Computed values

When a (010) slab of Al3In2PAs4 (Cm, monoclinic) (film thickness 6.1 Å) is calculated with DFT-HSE06, the surface formation energy is 0.8 J/m2. When a (010) slab of IrSi (P21/c, monoclinic) (film thickness 20.5 Å) is calculated with r2SCAN+SOC (remark: doubtful: it includes the strain energy of another functional's geometry), the surface formation energy is 2.2 J/m2. We ran DFT-r2SCAN on a (110) slab of GaLiK2As2 (Cmce, orthorhombic) (film thickness 14.4 Å) and found that its surface formation energy is 0.5 J/m2. When a (100) slab of orthorhombic GaLuO3 (film thickness 5.5 Å) is calculated with DFT-r2SCAN, the surface formation energy is 1.5 J/m2. When a (100) slab of Co3Fe5 (I4/mmm, tetragonal) (film thickness 4.0 Å) is calculated with PBEsol+SOC (remark: doubtful: it includes the strain energy of another functional's geometry), the surface formation energy is 2.7 J/m2. When a (010) slab of GaZnAgTe3 (Cm, monoclinic) (film thickness 4.3 Å) is calculated with DFT-HSE06, the surface formation energy is 0.2 J/m2. We ran PET-OMat-S (machine-learned potential) on a (10-11) slab of SnFe3Ge (R-3m, rhombohedral) (film thickness 17.0 Å) and found that its surface formation energy is 1.1 J/m2. When a (100) slab of PtCo2W (I-4m2, tetragonal) (film thickness 3.7 Å) is calculated with DFT-r2SCAN, the surface formation energy is 2.7 J/m2. We ran DFT-PBEsol on a (100) slab of Cu2YbSi2 (I4/mmm, tetragonal) (film thickness 7.8 Å) and found that its surface formation energy is 1.7 J/m2. We ran PET-MAD-S 1.6 (machine-learned potential) on a (11-20) slab of Sn2Zn2CaBa (P-3m1, trigonal) (film thickness 9.3 Å) and found that its surface formation energy is 0.7 J/m2. We ran DFT-HSE06 on a (110) slab of Al2NiIr2Ru3 (P4/mmm, tetragonal) (film thickness 3.9 Å) (remark: doubtful: it includes the strain energy of another functional's geometry) and found that its surface formation energy is 2.8 J/m2. We ran DFT-r2SCAN on a (11-20) slab of GaBiO3 (R-3, rhombohedral) (film thickness 10.3 Å) and found that its surface formation energy is 0.7 J/m2.